Calculated properties

cubic diamond (carbon), beryllium–magnesium complex (Be_C–Mg_C), charge +1, spin 1/2, about Cs symmetry, nucleus: C with 4 C at 1.54 to 1.55 Å, 2.39 Å from the atom with the most spin, mean of 2 alike / HSE06 / principal ¹³C hyperfine coupling constant of smallest magnitude 16.3 MHz / ¹³C hyperfine tensor eigenvalue with the second-largest absolute value 16.4 MHz / ¹³C hyperfine tensor eigenvalue with the largest absolute value 30.9 MHz / core spin-polarisation contribution to the ¹³C Fermi contact term -4.69 MHz
boundary diffusion of Pd in hcp Ru along the (10-12)[1-210] symmetric tilt boundary / r2SCAN (remark: this method missed its lab check) / diffusion barrier of the Pd_RuV_Ru pair along [1-210] 2.62 eV / diffusion barrier of the Pd_RuV_Ru pair along [10-1-1] 2.95 eV